DFT results

Q: What does MS-B86bl give for a substitutional arsenic impurity at the tellurium site (As_Te) in CaLaCuSe2Te (space group Cmcm, #63) (1 out of 6) (remark: doubtful: the moment doesn't fit the electron count, so bands are partly filled on this k-mesh)?
A: The total spin moment ms of the cell is 0.644 Bohr magnetons and the highest spin magnetic moment among all atomic sites is 0.106 Bohr magnetons.

Q: What does CAM-B3LYP give for a neutral francium self-interstitial (Fr_i) in Fr4AuCl3 (space group Cmmm, #65) (calculated in a cell of 32 atoms) (remark: doubtful)?
A: The total spin moment ms of the cell is 1 Bohr magnetons.

Q: What does r2SCAN+rVV10 give for a substitutional silver impurity at the aluminum site (Ag_Al) (site 4 of 4) in kyanite (Al2SiO5) (space group P-1, #2) (1 out of 8)?
A: The total spin moment ms of the cell is 2 Bohr magnetons and the highest spin magnetic moment among all atomic sites is 0.858 Bohr magnetons.

Task: estimate the DFT-HSE06 result for a neutral rubidium self-interstitial (Rb_i) in Rb2PdH6 (space group Fm-3m, #225) (calculated in a cell of 36 atoms) (remark: doubtful).
Answer: total spin moment ms of the cell 0.250 Bohr magnetons and highest spin magnetic moment among all atomic sites 0.021 Bohr magnetons

Q: What does SOGGA11 give for Cu substituting for Mn in MnRh2S4 (space group I41/amd) (1 in 4)?
A: The total spin moment ms of the cell is 4 Bohr magnetons and the highest spin magnetic moment among all atomic sites is 3.894 Bohr magnetons.

Task: estimate the PBEsol+D3 result for a neutral In vacancy (site 3 of 6) in In6Ga2Te3Se5 (space group P3m1) (48-atom cell) (remark: doubtful).
Answer: total spin moment ms of the cell 0.478 Bohr magnetons and highest spin magnetic moment among all atomic sites 0.049 Bohr magnetons

Q: What does mBEEF give for a substitutional selenium impurity at the nitrogen site (Se_N) (next to 3 Be and 1 P) in Be2PN3 (space group Cmc21, #36) (1 out of 18)?
A: The total spin moment ms of the cell is 1 Bohr magnetons and the highest spin magnetic moment among all atomic sites is 0.218 Bohr magnetons.

Task: estimate the r2SCAN+D3(BJ) result for a neutral In-on-Te antisite (site 2 of 2) in In8Te2Se3S3 (space group Pm) (32-atom cell) (remark: doubtful).
Answer: total spin moment ms of the cell 0.333 Bohr magnetons and highest spin magnetic moment among all atomic sites 0.034 Bohr magnetons